Simulation summary

ordered In0.25Al0.75N (space group No. 156); DFT-PBEsol; formation energy -1.1 eV per atom
VOTe (100) surface (space group No. 65), 12.8 Å thick; DFT-PBE; magnetic moment 0.4 μB per atom
ordered Hf0.5Zr0.25Ti0.25O2 (space group No. 6), substitutional Ta on the Hf site (Ta_Hf) (site 1 of 2), site fraction 1/4; RPBE; net spin moment of the cell 1 μB; largest spin moment on one atom 0.523 μB
Sb2Ge3O9 (space group P63/m), sheet, 1 layer; r2SCAN+D3(BJ); formation energy -1.6 eV per atom